DFT results

Task: estimate the r2SCAN+U result for monoclinic PbCoTe2O6 (P21/c).
Answer: largest local moment 2.59 Bohr magnetons, spontaneous magnetization 0.00 T and E(lowest non-FM order) − E(FM) -12 meV per magnetic atom

Task: estimate the r2SCAN+rVV10 result for Ba3Ni4C16 (Fmmm) (remark: the magnetic order is undecided).
Answer: largest local moment 0.72 Bohr magnetons, spontaneous magnetization 0.06 T and Fermi-level spin polarization magnitude 32 %